Calculated properties

- fluorinated wurtzite ZnO(10-10) with 11.9 F per nm², surface Zn atom (bonded to 2 F and O, and to O of the adsorbate; 0.2 Å below the adsorbate-free surface's top heavy atom) beside intact adsorbed iPrOH, coverage 0.75 per nm²: r2SCAN on r2SCAN+rVV10 geometries (remark: the surface is metastable, as it has a lower form; a bond of the surface opens) Bader charge of Zn (ground state) 1.42 e, Bader charge of Zn (with the core hole, counting its charge) 2.02 e
- zinc-blende ZnSe (space group F-43m), N_Se-Al_Zn associate, charge 0, atom: Zn with 1 N at 2.02 Å and 3 Se at 2.53 to 2.55 Å, 2.0 Å from the defect: r2SCAN Bader charge of Zn (ground state) 0.92 e, change in the Bader charge of Zn (from the perfect crystal) 0.11 e
- cubic GaP, H_i-Zn_Ga associate, charge 0, atom: Zn with 1 H at 1.89 Å and 3 P at 2.29 Å, part of the defect: r2SCAN Bader charge of Zn (ground state) 0.62 e